Simulation summary

Compound; Case; Method; Remark; Result
symmetric tilt grain boundary in hcp Re with tilt axis [1-210] and grain boundary plane (20-21); -; r2SCAN + Landauer transport; this method missed its lab check; "specific resistance 0.921 fΩ m²; mean electron reflection probability 51.3 %; Landauer conductance per area 0.5566 ×10¹⁵ S/m²"
C40 TaSi2(0001) / 7 atomic planes of N-terminated rock-salt TiN(111) / C40 TaSi2(0001) junction; written from the bottom layer up, lattice-matched with 3:7:3 surface cells, strains up to 3%, close-packed rows misoriented by 17° at the lower interface and 17° at the upper; r2SCAN + Landauer transport; "this method missed its lab check on sharp joins of pure metals; an idealized interface"; "specific resistance 6.20 fΩ m²; mean electron reflection probability 68.2 %; Landauer conductance per area 0.1099 ×10¹⁵ S/m²"
metal-to-metal interface of fcc Cu(111) with an interfacial N dose of 7.5 × 10¹⁴ at/cm²; stack order from bottom to top, close-packed directions parallel, twin-related electrodes; r2SCAN + Landauer transport; "this method missed its lab check on sharp joins of pure metals; an idealized interface; a lower structure may exist"; "specific resistance 1.45 fΩ m²; mean electron reflection probability 61.8 %; Landauer conductance per area 0.4261 ×10¹⁵ S/m²"
the Σ3 (77-2)/(1 1 10)[1-10] asymmetric tilt grain boundary in bcc Nb; -; PBEsol + Landauer transport; the same calculation in r2SCAN missed its lab check; "specific resistance 0.529 fΩ m²; mean electron reflection probability (incident from the (77-2) grain) 49.4 %; mean electron reflection probability (incident from the (1 1 10) grain) 51.4 %; Landauer conductance per area 0.9514 ×10¹⁵ S/m²"
N-decorated interface (8.2 N/nm²) between the Al and Al₂ terminations of θ-CuAl₂(110); bottom-to-top order, close-packed directions parallel; LAK + Landauer transport; "the same calculation in r2SCAN missed its lab check on sharp joins of pure metals; an idealized interface; a lower structure may exist"; "specific resistance 2.77 fΩ m²; mean electron reflection probability 71.0 %; Landauer conductance per area 0.2557 ×10¹⁵ S/m²"
symmetric tilt grain boundary in hcp Ru with tilt axis [1-100] and grain boundary plane (22-41); -; r2SCAN + Landauer transport; this method missed its lab check; "specific resistance 0.448 fΩ m²; mean electron reflection probability 40.4 %; Landauer conductance per area 0.9009 ×10¹⁵ S/m²"
Σ43 (335)[1-10] symmetric tilt grain boundary in bcc Ta; -; PBEsol + Landauer transport; "the same calculation in r2SCAN missed its lab check; a lower structure may exist; may depend on the cell's size"; "specific resistance 0.531 fΩ m²; mean electron reflection probability 48.4 %; Landauer conductance per area 0.9121 ×10¹⁵ S/m²"
asymmetric 45.0° grain boundary (4 -4 1)/(-1 -14 10) (Σ99) in CsCl-type NiAl; -; r2SCAN + Landauer transport; "this method missed its lab check on pure metals' clean boundaries; a form of nearly equal energy has another resistance"; "specific resistance 0.760 fΩ m²; mean electron reflection probability (incident from the (4 -4 1) grain) 44.3 %; mean electron reflection probability (incident from the (-1 -14 10) grain) 43.8 %; Landauer conductance per area 0.5795 ×10¹⁵ S/m²"
asymmetric 48.2° grain boundary (5 -7 1)/(-1 -1 1) (Σ15) in fcc Al; -; r2SCAN + Landauer transport; this method missed its lab check; "specific resistance 0.354 fΩ m²; mean electron reflection probability (incident from the (5 -7 1) grain) 32.4 %; mean electron reflection probability (incident from the (-1 -1 1) grain) 33.4 %; Landauer conductance per area 0.9284 ×10¹⁵ S/m²"
Cu/TiN/Cu sandwich with fcc (111) metal and a 3-plane, N-terminated B1 TiN(111) interlayer; films in order from the bottom, supercell of 13/9/13 surface cells, strained ≤ 1% to match, close-packed rows of each film at 14° then 14° to those of the film below, no misorientation between the two leads; PBEsol + Landauer transport; "the same calculation in r2SCAN missed its lab check on sharp joins of pure metals; an idealized interface"; "specific resistance 1.83 fΩ m²; mean electron reflection probability 67.1 %; Landauer conductance per area 0.3664 ×10¹⁵ S/m²"
asymmetric 87° grain boundary (1 -1 4)/(-1 1 -1) in L10 TiAl; -; LAK + Landauer transport; "the same calculation in r2SCAN missed its lab check on pure metals' clean boundaries; a form of nearly equal energy has another resistance; without spin, though a magnetic state lies lower"; "specific resistance 1.78 fΩ m²; mean electron reflection probability (incident from the (1 -1 4) grain) 57.1 %; mean electron reflection probability (incident from the (-1 1 -1) grain) 60.9 %; Landauer conductance per area 0.3314 ×10¹⁵ S/m²"
the (031) twin boundary in C54 TiSi2; with a the shortest axis and c the longest; LAK + Landauer transport; the same calculation in r2SCAN missed its lab check on pure metals' clean boundaries; "specific resistance 1.54 fΩ m²; mean electron reflection probability 48.7 %; Landauer conductance per area 0.3157 ×10¹⁵ S/m²"
Σ57 (871)[-111] symmetric tilt grain boundary in bcc W; -; PBEsol + spin-orbit coupling + Landauer transport; the same calculation in r2SCAN missed its lab check; "specific resistance 1.05 fΩ m²; mean electron reflection probability 44.3 %; Landauer conductance per area 0.4221 ×10¹⁵ S/m²"
(30-35) boundary between twin-related grains of WC-type MoP; -; LAK + Landauer transport; the same calculation in r2SCAN missed its lab check on pure metals' clean boundaries; "specific resistance 1.82 fΩ m²; mean electron reflection probability 56.0 %; Landauer conductance per area 0.3077 ×10¹⁵ S/m²"
bcc Mo(110) / Ta-terminated CuAl2-type Ta2Si(110) junction; written bottom/top, 10:3 surface unit cells matched, mismatch strain up to 2%, each crystal twisted by 1° from the previous one (close-packed rows); LAK + Landauer transport; "the same calculation in r2SCAN missed its lab check on sharp joins of pure metals; an idealized interface"; "specific resistance 2.67 fΩ m²; mean electron reflection probability (incident from the lower Mo) 79.3 %; mean electron reflection probability (incident from the upper Ta2Si) 46.3 %; Landauer conductance per area 0.2351 ×10¹⁵ S/m²"
Σ7 (0001) twist grain boundary in hcp Zr; -; PBEsol + Landauer transport; "the same calculation in r2SCAN missed its lab check; may include another fault beside the boundary"; "specific resistance 2.38 fΩ m²; mean electron reflection probability 60.6 %; Landauer conductance per area 0.2544 ×10¹⁵ S/m²"
the Σ5 (670)/(9-20)[001] asymmetric tilt grain boundary in fcc Ir; -; LAK + Landauer transport; the same calculation in r2SCAN missed its lab check; "specific resistance 0.674 fΩ m²; mean electron reflection probability (incident from the (670) grain) 57.2 %; mean electron reflection probability (incident from the (9-20) grain) 57.6 %; Landauer conductance per area 0.8513 ×10¹⁵ S/m²"
C54 TiSi2(001) / one sheet of graphene / bcc Mo(110) junction; listed from the bottom up, matched at 7:28:21 surface cells, strained by up to 2.9%, each crystal's close-packed rows turned from the last one's by 7° then 4°, with a the shortest axis and c the longest, taking the sheet's zigzag rows; r2SCAN + Landauer transport; "this method missed its lab check on sharp joins of pure metals; an idealized interface"; "specific resistance 4.70 fΩ m²; mean electron reflection probability (incident from the lower TiSi2) 68.3 %; mean electron reflection probability (incident from the upper Mo) 86.3 %; Landauer conductance per area 0.1644 ×10¹⁵ S/m²"
Σ29 (423)[11-2] symmetric tilt grain boundary in CsCl-type RhAl; -; r2SCAN + Landauer transport; "this method missed its lab check on pure metals' clean boundaries; may not be converged"; "specific resistance 2.98 fΩ m²; mean electron reflection probability 55.7 %; Landauer conductance per area 0.1871 ×10¹⁵ S/m²"
the fcc Cu(111) / fcc Ir(111) junction; the lowest in energy of 3 small samples, listed from the bottom up, matched at 13:12 surface cells, strained by up to 1.7%, each crystal's close-packed rows turned from the last one's by 16°, with about 25% of the atoms exchanged at random between the two interfacial planes; LAK + Landauer transport; "the same calculation in r2SCAN missed its lab check on sharp joins of pure metals; the mixing is imposed, and needn't be stable"; "specific resistance 0.703 fΩ m²; mean electron reflection probability (incident from the lower Cu) 36.3 %; mean electron reflection probability (incident from the upper Ir) 63.2 %; Landauer conductance per area 0.7078 ×10¹⁵ S/m²"
bcc-W(110)/RhAl(110) (CsCl structure) heterointerface; written bottom/top, 11:6 surface unit cells matched, mismatch strain up to 0.9%, each crystal twisted by 9° from the previous one (close-packed rows); PBEsol + spin-orbit coupling + Landauer transport; "the same calculation in r2SCAN missed its lab check on sharp joins of pure metals; an idealized interface"; "specific resistance 4.02 fΩ m²; mean electron reflection probability (incident from the lower W) 77.8 %; mean electron reflection probability (incident from the upper RhAl) 58.6 %; Landauer conductance per area 0.1699 ×10¹⁵ S/m²"
Al-terminated θ-CuAl2(110) / 1 atomic plane of rock-salt TiN(001) / Al-terminated θ-CuAl2(110) junction; written from the bottom layer up, lattice-matched with 5:12:5 surface cells, strains up to 2.8%, close-packed rows misoriented by 16° at the lower interface and 16° at the upper; LAK + Landauer transport; "the same calculation in r2SCAN missed its lab check on sharp joins of pure metals; an idealized interface; may not be converged"; "specific resistance 1.97 fΩ m²; mean electron reflection probability 63.4 %; Landauer conductance per area 0.3211 ×10¹⁵ S/m²"
symmetric tilt grain boundary in hcp Ti with tilt axis [1-100] and grain boundary plane (22-43); -; LDA + Landauer transport; "the same calculation in r2SCAN missed its lab check; its magnetic state is unsure"; "specific resistance 2.49 fΩ m²; mean electron reflection probability 61.7 %; Landauer conductance per area 0.2476 ×10¹⁵ S/m²"
the hcp Ru(0001) / FeB-type TiSi(010) junction; listed from the bottom up, matched at 15:3 surface cells, strained by up to 1.6%, each crystal's close-packed rows turned from the last one's by 8°; PBEsol + Landauer transport; "the same calculation in r2SCAN missed its lab check on sharp joins of pure metals; an idealized interface"; "specific resistance 4.09 fΩ m²; mean electron reflection probability (incident from the lower Ru) 90.4 %; mean electron reflection probability (incident from the upper TiSi) 39.8 %; Landauer conductance per area 0.1591 ×10¹⁵ S/m²"